Simulation summary

DFT (LDA) predicts that the tetragonal In<sub>4</sub>PAs<sub>2</sub>Sb(100) surface (I-42m, No. 121) (6.1 Å thick layer) (remark: doubtful) has an electron work function of 5.02 eV.
DFT-HSE06 predicts that Ti<sub>Ca</sub> in orthorhombic Ca<sub>2</sub>AgGa<sub>6</sub>Sn (C222, No. 21) (1 out of 6) has a density of electronic states g(E) within roughly 0.4 eV on either side of the Fermi level of 0.265 states/eV per atom.
optB88-vdW gives a neutral Zr-on-Al antisite (site 2 of 3) in Zr2NiAl8 (P4/mmm) (44-atom cell) a density of electronic states g(E) within roughly 0.4 eV on either side of the Fermi level of 0.382 states/eV per atom.
MS-B86bl predicts that Pb<sub>Si</sub> in 1T-SiTe<sub>2</sub> (1 out of 9) has a density of electronic states g(E) within roughly 0.4 eV on either side of the Fermi level of 0.414 states/eV per atom.
DFT (LDA) gives the (010) surface of Ti5In (Amm2) (5.9 Å film) a calculated bandgap of 0.00 eV.
PBEsol+DMFT predicts that Co<sub>Al</sub> in CsCl-type NiAl (1 out of 16) has a largest persistent d-electron local moment in the paramagnet of 1.325 Bohr magnetons and a largest instantaneous d-shell magnetic moment of 1.738 Bohr magnetons.
PET-OMAD-S (machine-learned potential) gives tetragonal Pd<sub>5</sub>Ag<sub>4</sub>Zn (P4/mmm, No. 123) a lowest optical-branch frequency at the BZ center (negative for an imaginary mode) of 45.10 1/cm.
DFT-r2SCAN gives Ag<sub>Mo</sub> in orthorhombic MoP<sub>2</sub> (Cmc2<sub>1</sub>, No. 36) (Ag doping level: 25%) a lattice constant a of 3.186 Å, a b-axis lattice constant of 11.44 Å, a unit-cell edge length c of 5.154 Å, a mean distance between the dopant and its 7 nearest neighbours of 2.728 Å and a change in cell volume per atom of 6.028 %.
DFT-PBEsol gives the monoclinic InSbTe<sub>4</sub>(010) surface (C2/m, No. 12) (8.6 Å thick layer) a γ<sub>surf</sub> of 0.38 J m-2.
PET-MAD-S 1.6 (machine-learned potential) gives SiN (Pnnm) a V/N of 12.5 Å³/atom.
DFT-PBEsol gives Bi<sub>Ge</sub> (next to 1 Ge and 3 Sn) in monoclinic Sn<sub>5</sub>Ge<sub>5</sub>Si<sub>2</sub> (Pm, No. 6) (1 out of 10) (remark: doubtful) an energy of substitution of 0.73 eV.
DFT-PBEsol gives neutral Vac<sub>Sr</sub> in hexagonal LiSrP (P6<sub>3</sub>/mmc, No. 194) (24-site supercell, all Δμ = 0 relative to the elemental phases) an E<sub>f</sub> of 4.11 eV.
WC predicts that a (100) film of BaMgAu<sub>2</sub>Zn (roughly 9 Å in thickness, outermost Au sites occupied by Pd) has a density of electronic states g(E) within roughly 0.2 eV on either side of the Fermi level of 0.471 states/eV per atom.
DFT-r2SCAN gives rhombohedral PdPt<sub>2</sub>Sb<sub>2</sub> (R-3m, No. 166) a density of electronic states g(E) within roughly 0.2 eV on either side of the Fermi level of 0.356 states/eV per atom.
DFT-HSE06 gives the monoclinic Pd<sub>2</sub>AuAg<sub>2</sub>In<sub>2</sub>(100) surface (C2/m, No. 12) (4.6 Å thick layer) (remark: doubtful) a density of electronic states g(E) within roughly 0.2 eV on either side of the Fermi level of 0.302 states/eV per atom.
DFT-HSE06 gives the orthorhombic La<sub>3</sub>Ga<sub>3</sub>Ge(010) surface (Imm2, No. 44) (11.1 Å thick layer) (remark: doubtful: it includes the strain energy of another functional's geometry) a γ<sub>surf</sub> of 1.21 J m-2.
DFT-r2SCAN gives neutral Vac<sub>Ga</sub> (next to 1 P and 3 Sb) in trigonal In<sub>2</sub>Ga<sub>2</sub>PSb<sub>3</sub> (P3m1, No. 156) (supercell of 32 atoms) a mean outward relaxation of the nearest neighbours around the defect of -0.192 Å and a maximum host-atom displacement Δr<sub>max</sub> of 0.211 Å.
DFT-r2SCAN gives Al<sub>Ti</sub> in cubic Laves phase TiCo<sub>2</sub> (1 out of 8) an energy of substitution of 0.13 eV.
DFT-r2SCAN predicts that the tetragonal Sc<sub>2</sub>RuZn<sub>2</sub>(110) surface (I4/mmm, No. 139) (4.5 Å thick layer) has an electron work function of 4.09 eV.
DFT-r2SCAN gives the (010) surface of Pt3Cu2In (Cmmm) (6.0 Å film) a density of electronic states g(E) within roughly 0.2 eV on either side of the Fermi level of 0.443 states/eV per atom.
GAM predicts that the (010) surface of RhCu5Al6 (Cmmm) (12.6 Å film) (remark: doubtful: it includes the strain energy of another functional's geometry) has a γ<sub>surf</sub> of 1.51 J m-2.
M08-HX gives neutral Al<sub>Pt</sub> in cubic TaPtAl (F-43m, No. 216) (supercell of 24 atoms) (remark: doubtful) a net magnetic moment of the simulation cell (spin only) of 0.250 Bohr magnetons and a largest local spin magnetic moment μ<sub>spin</sub> of 0.013 Bohr magnetons.
DFT-HSE06 predicts that the α-Li<sub>2</sub>O(110) surface (4.9 Å thick layer) has a mean NN distance of 1.922 Å, a slab thickness between the outermost nuclei of 3.156 Å and a minimum atomic pair distance r<sub>min</sub> of 1.914 Å.
DFT-PBEsol predicts that neutral N<sub>i</sub> in monoclinic In<sub>3</sub>Ga<sub>5</sub>N<sub>8</sub> (Pm, No. 6) (32-site supercell, all Δμ = 0 relative to the elemental phases) has an E<sub>f</sub> of 3.60 eV.